DFT results

At the MS-B86bl level, ReFe2Si3 (Cmmm) (remark: doubtful) shows a formation energy of -0.1 eV per atom.
According to vdW-DF-C09, Cu4Zn5 (I4/mmm) ((001) biaxial strain, ε∥ = +2%, ε⊥ = 0) has a density of states within about 0.2 eV of the Fermi level of 0.221 states/eV per atom.
According to rev-vdW-DF2, ZrNbSe4 (P2/m) (+1.5% uniaxial strain along [001]) has a density of states within about 0.2 eV of the Fermi level of 0.447 states/eV per atom, an energy relative to the unstrained cell of 1.632 meV/atom and a uniaxial stress, positive in tension of 1.628 GPa.
According to MACE-MPA-0 (machine-learned potential), a two-dimensional crystal of ReMoS4 has a formation energy of -0.7 eV per atom.
At the WC level, PtIrCu2Al6 (P3m1) shows a density of states within about 0.2 eV of the Fermi level of 0.212 states/eV per atom.
At the PBEsol level, Hf4Co (Ibam) shows a density of states within about 0.2 eV of the Fermi level of 1.134 states/eV per atom.
At the PBEsol level, Cr5Fe (Cmmm) shows a bulk modulus of 266 GPa.
At the MACE-MPA-0 (machine-learned potential) level, In3AlAs4 (Cm) (P1 order with 46% unlike pairs) shows an energy relative to the Cm order of -5.526 meV/atom.
At the LDA level, MgBi2Te4 (R-3m) shows a hole mass (harmonic mean over directions) of 0.329 m_e.
According to PBEsol, Co3N (P6_322) ((11-20) biaxial strain, ε∥ = -1.5%, ε⊥ = 0) has a density of states within about 0.2 eV of the Fermi level of 1.198 states/eV per atom, a spin polarisation near the Fermi level of -37.04 %, a largest spin moment on one atom of 0.773 μB, an energy relative to the unstrained cell of 7.711 meV/atom and a mean in-plane stress, positive in tension of -9.368 GPa.
At the MVS level, Cs6OSe2 (P-3m1) (constrained to the Rb6OSe2 lattice) shows a mean electron effective mass of 0.86 electron masses.
According to DD-RSH-CAM, C6H8Br4Hg2N2 (P-1) (constrained to the C6H8Cl4Hg2N2 lattice) has a theoretical band gap of 4.8 eV.